Calculated properties

Q: What does HSE06 give for a S dopant on an O site neighboring a Sc dopant on a Hf site in m-hafnium oxide (charge 0, spin 1/2, on the O site with 3 Hf at a mean 2.08 Å, about C1 symmetry, nucleus: Hf with 6 O at 2.07 to 2.19 Å and 1 S at 2.44 Å, 2.44 Å from the atom with the most spin) (remark: this charge is never the stable one)?
A: The integrated spin magnetization in the atom's Voronoi volume is -0.001 electrons, the site-projected net spin of p character (PAW sphere) is -0.001 electrons and the atomic d spin population ρ_d (PAW sphere) is -0.002 electrons.

Task: estimate the r2SCAN on HSE06 geometries result for a Cl dopant on a C site neighboring a Sc dopant on a Si site in 4H-silicon carbide (4H polytype, charge -1, spin 1/2, on the hexagonal site of C and the quasi-cubic site of Si, about C1 symmetry, nucleus: C with 4 Si at 1.83 to 1.90 Å, 1.83 Å from the atom with the most spin).
Answer: integrated spin magnetization in the atom's Voronoi volume 0.029 electrons